Calculated properties

With r²SCAN, we obtain for CePaS4 [I41/amd] an ab-plane effective electron mass of 5.0 m0 and a c-axis electron effective mass of 7.8 m0.
Calculations on LuAgSe2 [P212121] with r²SCAN yield an electron effective mass me* along the a direction of 0.37 m0, an effective mass of electrons along the crystallographic b axis of 1.6 m0 and a c-axis electron effective mass of 2.1 m0.